Calculated properties

With DFT-LDA, we obtain for CsRb2AgF4 (space group #44) a calculated band-gap energy of 2.10 eV. With DFT (PBEsol), we obtain for MgHg6Te7 (space group #160) (uniaxially strained by -0.8% along [0001]) a calculated band-gap energy of 0.00 eV. With vdW-DF-cx, we obtain for PtSSe (space group #12) a calculated band-gap energy of 0.47 eV. Calculations on NbW5Mo2 (space group #139) with HSE06 hybrid DFT yield a calculated band-gap energy of 0.00 eV.